Within DFT (PBEsol), the W_{Sn}–V_{Sn} complex in rutile SnO2 (at the global minimum of its migration energy profile) (remark: not checked against measurements) is found to have a relaxation volume (charge -2, Fermi level at the valence band top) of 3.1 Å³ and a relaxation volume (charge -2, Fermi level at the conduction band bottom) of -14.1 Å³.
A Hf atom (bonded to 5 O at 2.09 to 2.15 Å and 2 Ru at 2.86 to 3.27 Å; 2.0 Å from the defect's centre; 2.6 Å into the amorphous HfO2 from the electrode's outer plane) at an O vacancy (2.2 Å into the amorphous HfO2 from the electrode's outer plane) in a stack of Ru(0001)/amorphous HfO2/Ru(0001) stack was studied in PBEsol ΔSCF on r2SCAN geometries (remark: atoms' shifts narrowly missed their lab check; one small model of the interface; the stack has a lower, rebuilt form; includes a wider rearrangement of the stack; a final state screened by an electron from the metal, up to 1 eV under the poorly screened one; the frozen core made Hf's shifts 21% too large in test molecules), where its core-level Hf 4f binding-energy shift (relative to the same atom without the defect) equals 0.07 eV, its initial-state part of the Hf 4f shift (relative to the same atom without the defect) equals 0.23 eV and its final-state (screening) part of the Hf 4f shift (relative to the same atom without the defect) equals -0.16 eV.
Within ωB97M-V//PBE0-D3(BJ), the gas-phase reaction HfCp2F2 → HfCp2F + F (remark: not checked against measurements) is found to have a bond dissociation enthalpy at 298 K of 606.1 kJ/mol, a Gibbs energy of reaction at 298 K and 1 bar of 563 kJ/mol, a Gibbs energy of reaction at 500 K and 1 bar of 534 kJ/mol and a Gibbs energy of reaction at 700 K and 1 bar of 506 kJ/mol.
ScOs3B4 in Cmcm, #63 (crystal structure from r2SCAN, cell edges a, c, b in order of increasing length) was studied in r2SCAN + SOC + Boltzmann transport with a constant mean free path (remark: not checked against measurements), where its transverse orbital magnetoresistance Δρ/ρ (averaged over three axes, with field times mean free path at 100 T nm) equals 0.58 %, its transverse orbital magnetoresistance Δρ/ρ (averaged over three axes, with field times mean free path at 1000 T nm) equals 30 %, its longitudinal orbital magnetoresistance Δρ/ρ (averaged over three axes, with field times mean free path at 100 T nm) equals 0.18 % and its longitudinal orbital magnetoresistance Δρ/ρ (averaged over three axes, with field times mean free path at 1000 T nm) equals 5.1 %.
Within a collision-limit estimate on PBE0-D3(BJ), the gas-phase reaction SnH2Br2 → SnHBr2 + H (remark: not checked against measurements) is found to have a log10 of an upper bound on the high-pressure rate constant in s⁻¹ (200 °C) of -14.0, a log10 of an upper bound on the high-pressure rate constant in s⁻¹ (300 °C) of -8.6 and a log10 of an upper bound on the high-pressure rate constant in s⁻¹ (400 °C) of -4.8.
One Xe atom in Si4O5N2 in non-crystalline form (bottleneck geometry for a single cell: centre to nearest atom of the empty glass 1.84 Å, ring composition 9 Si, 2 N and 7 O, shortest guest–glass separation Xe···O 2.61 Å) was studied in transition-state theory on r2SCAN+rVV10 (remark: not checked against measurements; a learned potential made the glass; uncertain by an order of magnitude or more; a real film may be far more permeable), where its log10 of the permeability in mol/(m s Pa) (that cell's, dilute gas, 25 °C) equals -99.4, its log10 of the permeability in mol/(m s Pa) (that cell's, dilute gas, 200 °C) equals -68.1, its log10 of the permeability in mol/(m s Pa) (that cell's, dilute gas, 400 °C) equals -52.3 and its log10 of the permeability in mol/(m s Pa) (that cell's, dilute gas, 900 °C) equals -36.2.
Within RPBE//r2SCAN+rVV10, the etch step *RuO + *O → RuO2(g) (the Ru is an adatom, and takes O from the terrace) on Ru(0001) with 4.0 O per nm² on its terrace (1.01 nm² cell) (remark: not checked against measurements) is found to have a reaction energy (to the adsorbed products, before desorption) of 0.18 eV.
Within DFT (r2SCAN), an In atom (bonded to 6 O; 2.58 Å from the defect) at an O vacancy (charge 0; the missing O was bonded to 4 In; nearest metals In at 1.7 Å, In at 1.9 Å, In at 2.1 Å, In at 2.6 Å and Zn at 3.2 Å) in a-In–Ga–Zn–O with cation ratio In:Ga:Zn = 5:1:3 (remark: not checked against measurements; a learned potential made the glass; it may ionize in a larger cell; with the core hole its sign may differ) is found to have an initial-state In 1s binding-energy shift (relative to its element's mean in the defect-free film) of 0.02 eV and an initial-state In 1s binding-energy shift (relative to the same atom without the defect) of -0.22 eV.
Within transition-state theory on r2SCAN+rVV10, the reaction [C2H3O2]* + HfCl4 → Cl* + [C2H3O2]HfCl3* at a full inhibitor layer of acetic acid (bound by AcOH → C2H3O2* + ½ H2; 6.8 per nm²) on clean (0001) facet of Co (1.47 nm² periodic slab, gas held at 10 Pa) (remark: not checked against measurements; from a constrained structure, not a true saddle; the top may be a constrained point on the way into the layer; with estimated vibrations) is found to have a Arrhenius activation energy of the reaction from the adsorbed state (250 °C) of 0.24 eV, a log10 of the prefactor of the reaction from the adsorbed state in s⁻¹ (250 °C) of 13.2, a log10 of the rate constant of the reaction from the adsorbed state in s⁻¹ (250 °C) of 10.9, a log10 of the reverse rate constant in s⁻¹ (250 °C) of 1.8 and a log10 of the forward rate per site in s⁻¹, ignoring the reverse reaction (250 °C) of 0.9.
Within ωB97M-V//ωB97X-D3(BJ), the gas-phase electron-impact dissociative ionization IrF3(NH2) + e⁻ → F⁺ + IrF2(NH2) + 2e⁻ (remark: not checked against measurements) is found to have a thermochemical threshold energy at 0 K of 21.00 eV.
thermal ALD of iridium films on Ir(211) from the β-diketonate precursor Ir(acac)(CO)2 with O2 as the second reactant (doses: 10 Pa for 2 s then 100 Pa for 10 s, with 5 s purges, acac: acetylacetonate) was studied in a mean-field microkinetic model on optB88-vdW//rev-vdW-DF2 (worse than guessing on published processes) (remark: this model missed its lab check; every site acts as a step edge in the model; the precursor already loosens a ligand as it lands; the model has no sink for the precursor's carbon, so any that stays limits growth), where its lowest temperature of the ALD window (scanned from 50 to 400 °C) equals 250 °C.
Within PBEsol ΔSCF on r2SCAN+rVV10 geometries, an S atom (in OS; bonded to O, and to Si of the surface) of reacted SOCl2 (split into OS (on Si) and 2 × Cl (on Si)) on bare Si(100) slab with p(2×2) dimer buckling (adsorbate coverage of 0.85 per nm²) (remark: not checked against measurements; other products may be lower; less sure, as electrons probably drifted into a level that the hole pulls down) is found to have a core-level S 2p3/2 binding-energy shift (relative to S bonded to O and 2 Cl in gaseous SOCl2) of -6.49 eV.